amorphous InGaZnO4, In atom (bonded to 4 O and 1 H; to 5 O without the defect; 2.00 Å from the defect) at an O vacancy holding one H (charge +1; as H on metal; the missing O was bonded to 2 In and 1 Ga; nearest metals Ga at 1.9 Å, In at 2.1 Å, In at 2.7 Å, In at 3.5 Å and In at 3.6 Å)
functional: r2SCAN
remark: such values missed their lab check, which had only other elements; a learned potential made the glass; the sign means little, as η is near 1
quadrupole coupling C_Q of ¹¹⁵In: -133 MHz
field-gradient asymmetry η: 0.97